DFT results

| Crystal | Space group | Case | Theory | Remark | Result |
|---|---|---|---|---|---|
| ZrB2 | P6/mmm | Mn migration by the interstitial mechanism | optB86b-vdW on r²SCAN geometries | not checked against measurements; may not be converged with the cell's size | highest saddle-point energy along the Mn diffusion path relative to bulk Mn 9.00 eV |
| W | Pm-3n | Si migration by the interstitial mechanism | RPBE on r²SCAN geometries | not checked against measurements | highest saddle-point energy along the Si diffusion path relative to bulk Si 5.20 eV |